Simulation summary

Ir₃RuSi₈ (No. 12) by DFT-PBEsol -> mean distance between the iridium site and the 8 closest atoms 2.460 Å